First-principles data

At the DFT (r2SCAN) level, CaCu5-type Co₅Th shows a volumetric mass density of 10.31 g/cm^3, a cohesive energy E_c of 4.96 eV/atom and a N(E_F) of 0.916 per eV per atom.

According to r2SCAN+rVV10, Cd₂MnTe₃ (I-4m2, tetragonal) has a volumetric mass density of 5.51 g/cm^3, a formation energy with respect to competing phases of 10 meV per atom and a cohesive energy E_c of 2.80 eV/atom.